Task: estimate the PBEsol result for a Sr2ReC2(010) slab (space group Pnma, orthorhombic).
Answer: surface energy 1.0 J/m²

Q: What does r²SCAN give for a Fe3Ni3B2(11-1) slab (space group P2_1, monoclinic)?
A: The surface energy is 2.5 J/m².

Task: estimate the r²SCAN result for a Na4ScAs(111) slab (space group P4/nmm, tetragonal).
Answer: surface energy 0.3 J/m²

Q: What does r2SCAN+rVV10 give for a CdZn3Se4(001) slab (space group I-42m, tetragonal)?
A: The surface energy is 0.7 J/m².

Q: What does r²SCAN give for a SnGeTe2(01-15) slab (space group R3m, rhombohedral)?
A: The surface energy is 0.2 J/m².

Task: estimate the PBEsol result for a NaCl-type SnP(100) slab.
Answer: surface energy 0.5 J/m²

Q: What does r2SCAN+rVV10 give for the (103) surface of Cs4Ba3Bi(CO3)4SeF3 (space group Pm) (remark: may be polar)?
A: The surface energy is 0.4 J/m².

Q: What does r²SCAN give for a Ca3(BO3)2(10-14) slab (space group R-3c, rhombohedral)?
A: The surface energy is 0.8 J/m².